Computed values

| compound | case | method | remark | result |
|---|---|---|---|---|
| one Pt atom filling a single Mo vacancy 1.1 Å beneath the Si-terminated (112) facet of tetragonal-phase MoSi₂ | - | rev-vdW-DF2 | this method missed its lab check on pure metals | substitution energy of Pt for Mo relative to bulk Pt and bulk Mo 0.30 eV; seg. energy (ref. like site at depth 5.0 Å, negative favors this site) -0.99 eV |
| single Ti-for-Ni substitution 0.3 Å under the mixed Ni–Si termination of NiSi(111) | cell edges b₀ < a₀ < c₀, Ti sits off the site in the optimized structure | r²SCAN+rVV10 on rescaled rev-vdW-DF2 geometries | the same calculation in rev-vdW-DF2 missed its lab check on pure metals | E_sub (Ti from Ti(s), Ni to FM Ni(s)) 0.23 eV; seg. energy (ref. like site at depth 4.0 Å, negative favors this site) -1.05 eV |